crystal, case, theory, remark, "Ē(Te p, CB) − E_VBM [eV]", bottom of the Te p level in the conduction band (above the valence band edge) [eV], "maximum energy of the Te p level in the conduction band, relative to the valence band maximum [eV]", occupancy of the Te-derived p level in the CB [%], share on Te of the Te p level in the conduction band [%]
"tellurium-doped diamond (Fd-3m, 3.12% of C sites substituted, 5.5×10²¹ cm⁻³)", "periodic doping, neutral charge state, lattice vectors held at pristine r2SCAN values, 3m symmetry at the dopant, SOC off", LAK on r2SCAN geometries, "not checked against measurements; another form is close in energy, and other methods may prefer it; its carriers are neither clearly free nor bound", 5.41, 5.16, 5.86, 0.0, 33